When a Si atom (bonded to 1 H at 1.54 Å, 1 O at 1.70 Å and 2 Si at 2.31 to 2.35 Å; bonded to the added H; 0.7 Å into the Si from the interface) at interstitial H (charge -1; 0.9 Å into the Si from the interface) in a stack of Si(001) with an overlayer of Al2O3 is calculated with HSE06 (remark: one small model of the interface), the Si IAO charge (ground state) is 0.70 e.
We ran optB88-vdW//rev-vdW-DF2 on Co(tmeda)Cl2 adsorbed on Si-terminated CoSi2(111) precovered with 6.1 Co per nm² (1.49 nm² cell, tmeda: tetramethylethylenediamine) (remark: the same calculation in rev-vdW-DF2 missed its lab check on clean surfaces; an adsorbed state may be short-lived) and found that its adsorption energy ΔE_ads (exothermic negative) is -2.63 eV.
When aluminum-site vanadium in wurtzite AlN [P63mc] (charge 0, spin 1, about C3v symmetry, nucleus: Al with 4 N at 1.88 to 1.90 Å, 3.13 Å from the atom with the most spin, mean of 6 alike) is calculated with HSE06 (remark: the isotropic part lacks core polarization), the ²⁷Al isotropic hyperfine coupling constant is 7.53 MHz and the ²⁷Al anisotropic hyperfine constant b (A∥ = a + 2b) is 0.83 MHz.
When the MoSi2(110) surface step SiHI2(a) → SiI2(a) + H(a) (tetragonal phase, Mo/Si-terminated) is calculated with rev-vdW-DF2 (remark: not checked against measurements), the reaction energy relative to isolated adsorbed species, without coadsorbate interactions is 0.24 eV.
When the reaction Si-O + H2S → Si-SH + H-O of one molecule with one Si-O bond in Si2N2O glass (one typical bond, r = 1.64 Å, θ(Si–O–Si) = 114°, nearest neighbors of attacked Si: 1 O and 3 N, of leaving O: 2 Si) is calculated with r²SCAN+rVV10 (remark: a learned potential made the glass; other bonds change too), the change in zero-point energy on forming the prereaction complex from the gas-phase molecule and the empty glass is 0.17 eV.
When [ScCl(H2O)5]²⁺ in aqueous solution (octahedral, spin multiplicity 1) is calculated with B3LYP-D4/C-PCM with no outer waters, the highest harmonic vibrational frequency is 3832 cm^-1.
We ran rev-vdW-DF2 on Mo(acac)3 adsorbed on Mo(110) precovered with 14.3 Al per nm² (1.75 nm² cell, acac: acetylacetonate) and found that its length of the longest C-C bond within the adsorbed species is 1.50 Å, its longest intra-adsorbate Mo-O bond length is 2.05 Å and its longest intra-adsorbate C-O bond length is 1.30 Å.
When gaseous Ru(NH2)(hfac)(CO) (name: amido(carbonyl)(hexafluoroacetylacetonato)ruthenium) is calculated with ωB97M-V//ωB97X-D3(BJ) (remark: not checked against measurements; a ground state's spin is unsure), the adiabatic ionization energy is 8.04 eV.